[DFT (r2SCAN)] Co3Cu2Ni2Ru (P-1): mean distance from Co to its 12 nearest neighbours = 2.536 Å
[DFT (r2SCAN)] Co2Rh3Ru3 (Pmm2): mean distance from Co to its 12 nearest neighbours = 2.642 Å
[DFT (r2SCAN)] Al4CoIrRh (Amm2): mean distance from Co to its 12 nearest neighbours = 2.626 Å